{"formula": "decomposition of surface-bound CH3C(CH2)CH3 to surface-bound CH3C(CH2)CH2 and hydrogen adatom on Ru(10-11)", "xc": "rev-vdW-DF2", "remark": "this method missed its lab check", "energy barrier for the surface reaction from the adsorbed initial state [eV]": 0.20, "Ea,app (from the gas-phase reactant) [eV]": -1.39}
{"formula": "reaction Mo((CH3)3CN)2Cl* → Mo((CH3)3CN)2* + Cl* on Mo(110)", "xc": "rev-vdW-DF2", "remark": "this method missed its lab check; the barrier may be too low, as DFT didn't follow the whole path", "energy barrier for the surface reaction from the adsorbed initial state [eV]": 0.18}